DFT results

Task: estimate the DFT (r2SCAN) result for Al substituting for Si adjacent to F substituting for O in hafnon (HfSiO$_{4}$) (defect charge of 0) (remark: such values missed their lab check).
Answer: O 1s E$_{B}$(defective) − E$_{B}$(pristine) in the initial-state picture for an atom 4.1 Å from the defect centre -0.05 eV and O 1s E$_{B}$(defective) − E$_{B}$(pristine) in the initial-state picture for an atom 4.9 Å from the defect centre 0.29 eV

Q: What does DFT (r2SCAN) give for Hf substituting for Ga adjacent to N substituting for O in β-Ga$_{2}$O$_{3}$ (C2/m, No. 12) (charge 0, O position with CN 4 and d(O–Ga) = 1.87–2.07 Å, plus Ga position with CN 6 and d(Ga–O) = 1.94–2.07 Å) (remark: such values missed their lab check)?
A: The O 1s BE shift vs. defect-free bulk in the initial-state approximation (single atom 3.1 Å from the defect centre, higher-valued of 2 environments at this distance) is 0.06 eV, the initial-state contribution to the O 1s XPS binding-energy shift from the pristine crystal, averaged over 2 atoms 3.8 Å from the defect centre is -0.15 eV and the O 1s E$_{B}$(defective) − E$_{B}$(pristine) in the initial-state picture for an atom 4.1 Å from the defect centre is 0.20 eV.

Task: estimate the DFT (r2SCAN) result for Si substituting for La adjacent to Sr substituting for La in hexagonal La$_{2}$O$_{3}$ (defect charge of 0) (remark: such values missed their lab check).
Answer: O 1s E$_{B}$(defective) − E$_{B}$(pristine) in the initial-state picture for an atom 4.3 Å from the defect centre -0.12 eV, initial-state contribution to the O 1s XPS binding-energy shift from the pristine crystal, averaged over 2 atoms 4.4 Å from the defect centre -0.35 eV, O 1s E$_{B}$(defective) − E$_{B}$(pristine) in the initial-state picture for an atom 4.8 Å from the defect centre 0.04 eV and O 1s E$_{B}$(defective) − E$_{B}$(pristine) in the initial-state picture for an atom 5.3 Å from the defect centre -0.33 eV

Q: What does DFT (r2SCAN) give for K substituting for Sn adjacent to a vacant O site in α-SnO (defect charge of +1) (remark: such values missed their lab check)?
A: The initial-state ΔE$_{B}$(O 1s), defective minus perfect crystal, for a single atom 2.4 Å from the defect centre (lower signed value of 2 site types there) is -0.15 eV, the O 1s BE shift vs. defect-free bulk in the initial-state approximation (single atom 2.4 Å from the defect centre, higher-valued of 2 environments at this distance) is -0.09 eV, the initial-state ΔE$_{B}$(O 1s), defective minus perfect crystal, for a single atom 3.1 Å from the defect centre (lower signed value of 2 site types there) is -0.27 eV, the O 1s BE shift vs. defect-free bulk in the initial-state approximation (single atom 3.1 Å from the defect centre, higher-valued of 2 environments at this distance) is 0.19 eV, the O 1s E$_{B}$(defective) − E$_{B}$(pristine) in the initial-state picture for an atom 3.2 Å from the defect centre is 0.23 eV and the O 1s E$_{B}$(defective) − E$_{B}$(pristine) in the initial-state picture for an atom 4.1 Å from the defect centre is 0.27 eV.

Task: estimate the DFT (r2SCAN) result for Hf substituting for Zr adjacent to Y substituting for Zr in m-ZrO$_{2}$ (defect charge of -1) (remark: such values missed their lab check).
Answer: O 1s E$_{B}$(defective) − E$_{B}$(pristine) in the initial-state picture for an atom 0.9 Å from the defect centre -0.37 eV, O 1s E$_{B}$(defective) − E$_{B}$(pristine) in the initial-state picture for an atom 2.2 Å from the defect centre -0.17 eV, O 1s E$_{B}$(defective) − E$_{B}$(pristine) in the initial-state picture for an atom 2.4 Å from the defect centre -0.44 eV, O 1s E$_{B}$(defective) − E$_{B}$(pristine) in the initial-state picture for an atom 2.5 Å from the defect centre -0.18 eV, O 1s E$_{B}$(defective) − E$_{B}$(pristine) in the initial-state picture for an atom 2.8 Å from the defect centre -0.17 eV and O 1s E$_{B}$(defective) − E$_{B}$(pristine) in the initial-state picture for an atom 2.9 Å from the defect centre -0.26 eV

Task: estimate the DFT (r2SCAN) result for Ag substituting for Zn adjacent to Mg substituting for Zn in ZnO (defect charge of -1) (remark: such values missed their lab check).
Answer: O 1s E$_{B}$(defective) − E$_{B}$(pristine) in the initial-state picture for an atom 1.3 Å from the defect centre -1.24 eV, O 1s E$_{B}$(defective) − E$_{B}$(pristine) in the initial-state picture for an atom 2.2 Å from the defect centre -0.55 eV, initial-state contribution to the O 1s XPS binding-energy shift from the pristine crystal, averaged over 2 atoms 2.8 Å from the defect centre -0.94 eV, O 1s E$_{B}$(defective) − E$_{B}$(pristine) in the initial-state picture for an atom 3.1 Å from the defect centre -0.58 eV, O 1s E$_{B}$(defective) − E$_{B}$(pristine) in the initial-state picture for an atom 3.2 Å from the defect centre -0.58 eV and O 1s E$_{B}$(defective) − E$_{B}$(pristine) in the initial-state picture for an atom 3.8 Å from the defect centre -0.84 eV

Task: estimate the DFT (r2SCAN) result for Al substituting for Hf adjacent to Lu substituting for Hf in monoclinic HfO$_{2}$ (P2$_{1}$/c, No. 14) (defect charge of -2) (remark: such values missed their lab check).
Answer: O 1s E$_{B}$(defective) − E$_{B}$(pristine) in the initial-state picture for an atom 0.8 Å from the defect centre -1.07 eV, O 1s E$_{B}$(defective) − E$_{B}$(pristine) in the initial-state picture for an atom 2.2 Å from the defect centre -0.57 eV, initial-state ΔE$_{B}$(O 1s), defective minus perfect crystal, for a single atom 2.4 Å from the defect centre (lower signed value of 2 site types there) -0.62 eV, O 1s BE shift vs. defect-free bulk in the initial-state approximation (single atom 2.4 Å from the defect centre, higher-valued of 2 environments at this distance) -0.55 eV, initial-state ΔE$_{B}$(O 1s), defective minus perfect crystal, for a single atom 3.0 Å from the defect centre (lower signed value of 2 site types there) -0.73 eV and O 1s BE shift vs. defect-free bulk in the initial-state approximation (single atom 3.0 Å from the defect centre, higher-valued of 2 environments at this distance) -0.46 eV

Q: What does DFT (r2SCAN) give for Ca substituting for Al adjacent to Cl substituting for O in alpha-Al$_{2}$O$_{3}$ (R-3c, No. 167) (defect charge of 0) (remark: such values missed their lab check)?
A: The initial-state contribution to the O 1s XPS binding-energy shift from the pristine crystal, averaged over 2 atoms 2.2 Å from the defect centre is -0.72 eV, the initial-state contribution to the O 1s XPS binding-energy shift from the pristine crystal, averaged over 2 atoms 2.3 Å from the defect centre is -0.57 eV, the O 1s E$_{B}$(defective) − E$_{B}$(pristine) in the initial-state picture for an atom 2.7 Å from the defect centre is 0.06 eV, the O 1s E$_{B}$(defective) − E$_{B}$(pristine) in the initial-state picture for an atom 3.1 Å from the defect centre is -0.88 eV, the initial-state contribution to the O 1s XPS binding-energy shift from the pristine crystal, averaged over 2 atoms 3.4 Å from the defect centre is 0.03 eV and the initial-state contribution to the O 1s XPS binding-energy shift from the pristine crystal, averaged over 2 atoms 3.7 Å from the defect centre is 0.11 eV.

Q: What does DFT (r2SCAN) give for a vacant O site adjacent to a vacant O site in zircon-type ZrSiO$_{4}$ (defect charge of -2) (remark: such values missed their lab check)?
A: The O 1s E$_{B}$(defective) − E$_{B}$(pristine) in the initial-state picture for an atom 4.2 Å from the defect centre is -0.31 eV.

Task: estimate the DFT (r2SCAN) result for Si substituting for Hf adjacent to Sr substituting for Hf in ordered Hf$_{0.5}$Zr$_{0.5}$O$_{2}$ (Pc, No. 7) (polar orthorhombic, layer-by-layer Hf/Zr ordering on (001), defect charge -2) (remark: such values missed their lab check).
Answer: O 1s E$_{B}$(defective) − E$_{B}$(pristine) in the initial-state picture for an atom 3.2 Å from the defect centre -0.64 eV, O 1s E$_{B}$(defective) − E$_{B}$(pristine) in the initial-state picture for an atom 3.3 Å from the defect centre 0.15 eV, O 1s E$_{B}$(defective) − E$_{B}$(pristine) in the initial-state picture for an atom 3.5 Å from the defect centre -0.71 eV, O 1s E$_{B}$(defective) − E$_{B}$(pristine) in the initial-state picture for an atom 3.7 Å from the defect centre -1.07 eV, O 1s E$_{B}$(defective) − E$_{B}$(pristine) in the initial-state picture for an atom 3.8 Å from the defect centre -0.13 eV and O 1s E$_{B}$(defective) − E$_{B}$(pristine) in the initial-state picture for an atom 4.0 Å from the defect centre -0.58 eV

Q: What does DFT (r2SCAN) give for Ga on Mg's site next to Sc on Mg's site in MgO (Fm-3m) (charge 0) (remark: such values missed their lab check)?
A: The initial-state contribution to the O 1s XPS binding-energy shift from the pristine crystal, averaged over 2 atoms 1.8 Å from the defect centre is -0.49 eV, the initial-state contribution to the O 1s XPS binding-energy shift from the pristine crystal, averaged over 2 atoms 2.6 Å from the defect centre is 0.54 eV, the initial-state contribution to the O 1s XPS binding-energy shift from the pristine crystal, averaged over 2 atoms 2.7 Å from the defect centre is -0.24 eV, the initial-state contribution to the O 1s XPS binding-energy shift from the pristine crystal, averaged over 2 atoms 3.3 Å from the defect centre is 0.29 eV and the initial-state contribution to the O 1s XPS binding-energy shift from the pristine crystal, averaged over 2 atoms 3.4 Å from the defect centre is 0.16 eV.